First-principles data

## orthorhombic Ba-Cu-Ga compound Ba2CuGa5 (Cmcm, no. 63)
r2SCAN results
5p orbital population per Ba atom (occupied states): 5.9
Ba 5p-band center vs. EF (occupied states): -13.52 eV
3d orbital population per Cu atom (occupied states): 9.8
Cu 3d-band center vs. EF (occupied states): -2.66 eV
4s orbital population per Ga atom (occupied states): 1.2
Ga 4s-band center vs. EF (occupied states): -5.94 eV

## cubic antiperovskite Na3OI
r2SCAN results
2p orbital population per O atom (occupied states): 5.4
band center ε_2p − E_VBM of occupied O states: -0.28 eV
5p orbital population per I atom (occupied states): 5.6
band center ε_5p − E_VBM of occupied I states: -3.07 eV

## tetragonal Pd-Pt-Al compound Pd12Pt3Al (P4/mmm, no. 123)
r2SCAN results
4d orbital population per Pd atom (occupied states): 9.3
Pd 4d-band center vs. EF (occupied states): -2.71 eV
5d orbital population per Pt atom (occupied states): 9.0
Pt 5d-band center vs. EF (occupied states): -2.92 eV
3p orbital population per Al atom (occupied states): 1.9
Al 3p-band center vs. EF (occupied states): -3.96 eV

## triclinic Yb2CdO2(SO4) (P-1, no. 2)
r2SCAN results
5d orbital population per Yb atom (occupied states): 1.1
Yb 5d-band center vs. EF (occupied states): -5.36 eV
4f orbital population per Yb atom (occupied states): 13.5
Yb 4f-band center vs. EF (occupied states): -1.04 eV
4d orbital population per Cd atom (occupied states): 9.9
Cd 4d-band center vs. EF (occupied states): -8.88 eV

## orthorhombic Y-Fe-Sn compound Y2FeSn4 (Amm2, no. 38)
r2SCAN results
4d orbital population per Y atom (occupied states): 2.2
Y 4d-band center vs. EF (occupied states): -2.26 eV
3d orbital population per Fe atom (occupied states): 6.9
Fe 3d-band center vs. EF (occupied states): -2.51 eV
5s orbital population per Sn atom (occupied states): 1.4
Sn 5s-band center vs. EF (occupied states): -7.66 eV

## orthorhombic Ba-Ag-Al compound Ba3Ag9Al2 (Immm, no. 71)
r2SCAN results
5p orbital population per Ba atom (occupied states): 6.0
Ba 5p-band center vs. EF (occupied states): -14.19 eV
4d orbital population per Ag atom (occupied states): 9.9
Ag 4d-band center vs. EF (occupied states): -5.02 eV
3p orbital population per Al atom (occupied states): 2.8
Al 3p-band center vs. EF (occupied states): -2.54 eV

## monoclinic lithium vanadium arsenide (Li7VAs4) (C2/c, no. 15)
r2SCAN results
3d orbital population per V atom (occupied states): 3.8
band center ε_3d − E_VBM of occupied V states: -1.71 eV
4s orbital population per As atom (occupied states): 1.7
band center ε_4s − E_VBM of occupied As states: -9.76 eV
4p orbital population per As atom (occupied states): 4.5
band center ε_4p − E_VBM of occupied As states: -1.61 eV

## tetradymite (Bi14Te13S8) (R-3)
r²SCAN+rVV10 results
6s orbital population per Bi atom (occupied states): 2.0
band center ε_6s − E_VBM of occupied Bi states: -10.58 eV
6p orbital population per Bi atom (occupied states): 2.5
5s orbital population per Te atom (occupied states): 1.9
band center ε_5s − E_VBM of occupied Te states: -10.63 eV
5p orbital population per Te atom (occupied states): 4.3

## triclinic C8H15ClN4O3 (P-1, no. 2)
r²SCAN+rVV10 results
2p orbital population per C atom (occupied states): 2.6
band center ε_2p − E_VBM of occupied C states: -5.39 eV
1s orbital population per H atom (occupied states): 0.5
band center ε_1s − E_VBM of occupied H states: -6.60 eV
2p orbital population per O atom (occupied states): 4.9
band center ε_2p − E_VBM of occupied O states: -3.95 eV

## cubic barium indium oxide (BaIn2O4) (Fd-3m, no. 227)
r2SCAN results
2p orbital population per O atom (occupied states): 5.1
band center ε_2p − E_VBM of occupied O states: -1.50 eV

## rhombohedral rubidium lithium gallium bromide (RbLiGa2Br8) (R-3, no. 148)
r²SCAN+rVV10 results
4p orbital population per Rb atom (occupied states): 6.0
band center ε_4p − E_VBM of occupied Rb states: -9.20 eV
4s orbital population per Ga atom (occupied states): 0.9
band center ε_4s − E_VBM of occupied Ga states: -6.91 eV
4p orbital population per Ga atom (occupied states): 1.6
4p orbital population per Br atom (occupied states): 5.4

## Ti5Ga2As (Amm2)
r2SCAN results
3d orbital population per Ti atom (occupied states): 2.9
Ti 3d-band center vs. EF (occupied states): -1.45 eV
4s orbital population per Ga atom (occupied states): 1.2
Ga 4s-band center vs. EF (occupied states): -6.73 eV
4p orbital population per Ga atom (occupied states): 2.7
Ga 4p-band center vs. EF (occupied states): -2.31 eV

## Ti6CoBi2 (P-62m)
r2SCAN results
3d orbital population per Ti atom (occupied states): 3.0
Ti 3d-band center vs. EF (occupied states): -1.44 eV
3d orbital population per Co atom (occupied states): 7.8
Co 3d-band center vs. EF (occupied states): -2.25 eV
6s orbital population per Bi atom (occupied states): 1.6
Bi 6s-band center vs. EF (occupied states): -11.96 eV

## monoclinic strontium tin fluoride (Sr2SnF8) (Cm, no. 8)
r2SCAN results
5s orbital population per Sn atom (occupied states): 0.5
band center ε_5s − E_VBM of occupied Sn states: -6.05 eV
5p orbital population per Sn atom (occupied states): 0.7
band center ε_5p − E_VBM of occupied Sn states: -3.68 eV
2p orbital population per F atom (occupied states): 5.7
band center ε_2p − E_VBM of occupied F states: -1.53 eV

## tetragonal lanthanum palladium arsenide (La5Pd2As) (I4/mcm, no. 140)
r2SCAN results
5d orbital population per La atom (occupied states): 2.1
La 5d-band center vs. EF (occupied states): -1.81 eV
4f orbital population per La atom (occupied states): 0.2
La 4f-band center vs. EF (occupied states): -1.73 eV
4d orbital population per Pd atom (occupied states): 9.1
Pd 4d-band center vs. EF (occupied states): -3.56 eV

## monoclinic Zr6C2NSe3 (C2/m, no. 12)
r2SCAN results
4d orbital population per Zr atom (occupied states): 2.8
Zr 4d-band center vs. EF (occupied states): -3.43 eV
2p orbital population per C atom (occupied states): 3.3
C 2p-band center vs. EF (occupied states): -3.77 eV
2p orbital population per N atom (occupied states): 4.1
N 2p-band center vs. EF (occupied states): -5.22 eV

## FePdBr7 (Pc)
r²SCAN+U+rVV10 results
3d orbital population per Fe atom (occupied states): 6.0
band center ε_3d − E_VBM of occupied Fe states: -6.14 eV
4d orbital population per Pd atom (occupied states): 8.6
band center ε_4d − E_VBM of occupied Pd states: -3.56 eV
4p orbital population per Br atom (occupied states): 5.3
band center ε_4p − E_VBM of occupied Br states: -2.02 eV

## trigonal barium copper selenide (BaCu2Se2) (P-3m1, no. 164)
r2SCAN results
5p orbital population per Ba atom (occupied states): 6.0
band center ε_5p − E_VBM of occupied Ba states: -13.53 eV
3d orbital population per Cu atom (occupied states): 9.8
band center ε_3d − E_VBM of occupied Cu states: -2.01 eV
4p orbital population per Se atom (occupied states): 5.2
band center ε_4p − E_VBM of occupied Se states: -3.63 eV

## orthorhombic La-Zn-Al compound LaZn2Al (Amm2, no. 38)
r2SCAN results
5d orbital population per La atom (occupied states): 2.8
La 5d-band center vs. EF (occupied states): -2.24 eV
4f orbital population per La atom (occupied states): 0.2
La 4f-band center vs. EF (occupied states): -1.53 eV
3d orbital population per Zn atom (occupied states): 9.9
Zn 3d-band center vs. EF (occupied states): -7.46 eV

## tetragonal DyBi2O4Br (P4/mmm, no. 123)
r2SCAN results
2p orbital population per O atom (occupied states): 5.0
band center ε_2p − E_VBM of occupied O states: -2.42 eV
4p orbital population per Br atom (occupied states): 5.6
band center ε_4p − E_VBM of occupied Br states: -1.73 eV

## orthorhombic ordered Sn0.5Ge0.5Te (Pnma, no. 62)
r²SCAN+rVV10 results
5s orbital population per Sn atom (occupied states): 1.8
band center ε_5s − E_VBM of occupied Sn states: -6.37 eV
5p orbital population per Sn atom (occupied states): 2.0
4s orbital population per Ge atom (occupied states): 1.9
band center ε_4s − E_VBM of occupied Ge states: -7.51 eV
4p orbital population per Ge atom (occupied states): 2.2

## trigonal Sr-Ca-Mg-In compound SrCaMg2In2 (P-3m1, no. 164)
r2SCAN results
5s orbital population per In atom (occupied states): 1.6
In 5s-band center vs. EF (occupied states): -5.43 eV
5p orbital population per In atom (occupied states): 3.6
In 5p-band center vs. EF (occupied states): -1.43 eV

## Sr3SnBr4F4 (P4mm)
r2SCAN results
5s orbital population per Sn atom (occupied states): 1.9
band center ε_5s − E_VBM of occupied Sn states: -4.27 eV
5p orbital population per Sn atom (occupied states): 0.9
band center ε_5p − E_VBM of occupied Sn states: -3.51 eV
4p orbital population per Br atom (occupied states): 5.7
band center ε_4p − E_VBM of occupied Br states: -1.63 eV

## orthorhombic Fe-Ir-Ga compound FeIr6Ga5 (Immm, no. 71)
r2SCAN results
4p orbital population per Ga atom (occupied states): 2.2
Ga 4p-band center vs. EF (occupied states): -5.69 eV